{"formula": "monoclinic PbOsBr6", "sg": "C2/c", "xc": "r2SCAN+rVV10", "effective mass of electrons [m0]": 7.60}
{"formula": "orthorhombic Tl2PbSiO4", "sg": "Pmn21", "xc": "r2SCAN+rVV10", "n(Pb 6p) per atom summed over filled states": 1.1, "occupied Pb 6p band centre relative to the VBM [eV]": -3.68, "n(Si 3p) per atom summed over filled states": 0.9, "occupied Si 3p band centre relative to the VBM [eV]": -4.39, "n(O 2p) per atom summed over filled states": 5.0, "occupied O 2p band centre relative to the VBM [eV]": -3.03}